Calculated properties

formula & symmetry & system & method & remark & result \\
\hline
Ge$_5$N$_{10}$O$_6$Re$_4$Zn$_3$ & Cm & (20$\bar{1}$) surface plane & DFT-r2SCAN & may be polar & γ$_{surf}$ 1.76 J m⁻² \\
Ti2Ge2SbTe & P4/nmm & - & DFT-r2SCAN & - & shear modulus G 44 GPa; E 102 GPa \\
Cs$_2$HgS$_4$Sn & P2$_1$/c & (11$\bar{1}$) surface plane & r²SCAN+rVV10 & - & H$_2$O adsorption energy with the functional used in this calculation -0.69 eV \\
RbK2Sc9Te12 & P-31m & - & r²SCAN+rVV10 & - & shear modulus G 26 GPa; E 65 GPa \\
Fe$_3$Hg & P4$_2$/mcm & - & DFT-r2SCAN & - & net spin moment 2.10 μ_B/atom \\
Al$_8$Ni$_6$Pt$_4$TiZn & P4mm & (1110) surface plane & DFT-r2SCAN & on the TiNi4Pt2ZnAl4 side of (1 1 10), C next to Ti, H to Pt & r2SCAN final-state (FS) energy of CH$_4$ split into neighbouring adsorbates 0.14 eV \\
Ge$_2$NaPd$_3$ & Imma & - & DFT-r2SCAN & - & volumetric mass density 7.65 g/cm^3; energy above the convex hull of competing phases -26 meV atom⁻¹; cohesive energy per atom 4.03 eV per atom; density of states at the Fermi level 0.20 per eV per atom \\
KN$_4$O$_2$Zr$_5$ & R$\bar{3}$m & - & DFT-r2SCAN & - & volume per atom 12.8 Å³ per atom \\
CsHf8Zr4N16 & R-3m & - & DFT-PBEsol & - & formation enthalpy -1.60 eV per atom \\
Cl$_2$Lu & P6$_3$/mmc & (0001) surface plane & r²SCAN+D4 & - & VBM depth below vacuum 4.40 eV \\
alpha-ClIn & - & - & r²SCAN+rVV10 & - & bulk elastic modulus 20 GPa \\
La$_4$O$_{28}$Rb$_4$ReSbTa$_6$ & P1 & (001) surface plane & DFT-r2SCAN & - & γ$_{surf}$ 0.28 J m⁻² \\